Simulation summary

1. PbS2SeSn2 in Cmc21, (110) face, 17.0 Å film: MS0 (remark: doubtful: the cells may differ in a second way, such as a distortion that only some of them made, so their differences needn't come from the stated change) theoretical direct band gap 1.313 eV
2. InN6Sc2Y3 in Cmmm: GAM theoretical direct band gap 0.523 eV
3. SnGe2 in Imma, (110) surface, 11.9 Å film, hydrogen-capped: HSEsol theoretical direct band gap 1.359 eV
4. Br3CaTl in P21/m, freestanding sheet, 1 layer: HSE theoretical direct band gap 4.797 eV, hole effective mass (harmonic mean over directions) 6.197 m0
5. Al3As5B2 in Imm2: HSE theoretical direct band gap 1.464 eV
6. ordered Hg0.5Zn0.5S0.5Se0.5 in Pm, (010) face, 6.0 Å film: HSE theoretical direct band gap 2.533 eV
7. BaLaS2F in P4/nmm, (100) surface, 4.2 Å film: HSE theoretical direct band gap 3.379 eV
8. ordered In0.8Ga0.2As0.8Sb0.2 in I-4m2, (100) face, 4.3 Å film: DFT-LDA theoretical direct band gap 0.741 eV
9. ordered Cd0.5Zn0.5S in Pmn21: MGGAC theoretical direct band gap 2.550 eV
10. AcNaPo2 in R-3m, (11-20) face, 12.0 Å film: r²SCAN theoretical direct band gap 1.435 eV
11. Sr4O3F2 in C2/m, (110) surface, 10.2 Å film: HSE12 theoretical direct band gap 3.365 eV
12. CaSe3Sn2 in C2/m, (010) face, 12.7 Å film: HISS theoretical direct band gap 1.111 eV